We ran r2SCAN meta-GGA on ZrTi2Pt2NiGe3 (P1) (P1 order with 50% unlike pairs) and found that its total-energy difference E − E(ordered Cm) is -2.454 meV atom⁻¹.
When La7O5F11 (C2) is calculated with SevenNet-l3i5 (machine-learned potential) (remark: without LO-TO splitting), the highest Γ-point phonon frequency is 515 cm-1.